Simulation summary

AgInGa$_{4}$S$_{4}$Se$_{4}$ in P$\bar{4}$2m, tetragonal, under +1.5% shear between [110] and [001] by PBEsol -> calculated bandgap energy 0.33 eV
Sc3MgAg2 in P4/mmm by PBEsol -> calculated bandgap energy 0.00 eV
CoGa2Se4 in I-42m by HSE06 -> calculated bandgap energy 2.31 eV
Cu3N in Pm-3m, +0.75% biaxial strain in the (001) plane by HISS -> calculated bandgap energy 1.29 eV; vs measured: unstrained Cu3N (Pm-3m): band gap = 1.75 eV
BaAu$_{2}$Ga in R$\bar{3}$m, rhombohedral, in the BaCu$_{2}$Ga lattice by AM05 -> calculated bandgap energy 0.00 eV
ordered Si$_{0.5}$Ge$_{0.375}$Sn$_{0.125}$ in Cm, monoclinic by HSE06 (remark: doubtful) -> calculated bandgap energy 0.31 eV
La$_{4}$SeS$_{3}$Po$_{2}$ in Cm, monoclinic by HSE06 -> calculated bandgap energy 2.25 eV
Ag2CdSnSe2Te2 in Fmm2 by r2SCAN+rVV10 -> calculated bandgap energy 0.00 eV
Cs2Rb2AuI3 in Cmmm by r²SCAN -> calculated bandgap energy 3.66 eV
Na$_{3}$AuI$_{2}$ in I4/mmm, tetragonal by r2SCAN+D3(BJ) -> calculated bandgap energy 2.91 eV
ordered TlI$_{0.25}$Cl$_{0.75}$ in Cm, monoclinic by r2SCAN+rVV10 -> calculated bandgap energy 2.37 eV
Ba3In2As3P in C2, at 4 GPa by HSE06 -> calculated bandgap energy 1.53 eV
TiRu7 in Cmm2 by r2SCAN+SOC -> calculated bandgap energy 0.00 eV
V$_{4}$PdSi$_{5}$ in P4/mmm, tetragonal by vdW-DF-C09 -> calculated bandgap energy 0.00 eV
ZnPbBr$_{4}$ in P2/m, monoclinic by OFR2 -> calculated bandgap energy 2.72 eV
B$_{2}$NAs in P$\bar{4}$m2, tetragonal, -0.8% uniaxial strain parallel to [001] by LDA -> calculated bandgap energy 0.00 eV
CsP$_{3}$ in I4/mcm, tetragonal by r2SCAN+D3(BJ)-ATM -> calculated bandgap energy 1.59 eV
yttrium nickel borocarbide in I4/mmm, tetragonal, biaxial ε$_{∥}$ = +2.4%, (100) plane by PBEsol -> calculated bandgap energy 0.00 eV; vs measured: unstrained YNi2B2C (I4/mmm): band gap = 0 eV (a metal, no gap)
YTiO in P4/nmm, tetragonal by PBEsol+DMFT -> calculated bandgap energy 0.00 eV
Nb4Co in I4/m by HSE06 -> calculated bandgap energy 0.00 eV
LiZnAsO4 in I-4, on the lattice of LiZnPO4 by HSE06 -> calculated bandgap energy 5.41 eV
Ag$_{2}$InAlO$_{4}$ in P$\bar{3}$m1, trigonal by HSE06 -> calculated bandgap energy 2.06 eV
Mg2ScTaO6 in R3, -0.75% biaxial strain in the (0001) plane by HSEsol -> calculated bandgap energy 5.98 eV
LaMnAsO$_{6}$ in P312, trigonal by HSE06 -> calculated bandgap energy 4.07 eV
NbTi$_{5}$C$_{6}$ in P$\bar{3}$m1, trigonal, -1.5% uniaxial strain parallel to [0001] by PBEsol -> calculated bandgap energy 0.00 eV
Ag2CuSi in P4/mmm by sX-LDA -> calculated bandgap energy 0.00 eV
SrMoF6 in P312, +1.6% biaxial strain in the (11-20) plane by HSE06 (remark: doubtful: the cells may differ in a second way, such as a distortion that only some of them made, so their differences needn't come from the stated change) -> calculated bandgap energy 2.34 eV
HgZn$_{5}$S$_{3}$Se$_{3}$ in P3m1, trigonal by r²SCAN -> calculated bandgap energy 1.25 eV
BeZn4Se3Te2 in Imm2, -1% uniaxial strain along [010] by RS-DDH -> calculated bandgap energy 2.30 eV
PbCdSn$_{2}$Te$_{4}$ in Pmmm, orthorhombic by r²SCAN -> calculated bandgap energy 0.00 eV
zircon-type hafnium silicate, at a pressure of 10 GPa by PBE0 -> calculated bandgap energy 8.34 eV; vs measured: HfSiO4 (amorphous) at ambient pressure: band gap = 6.0 eV
Ga$_{2}$NP in P3m1, trigonal by HISS -> calculated bandgap energy 0.16 eV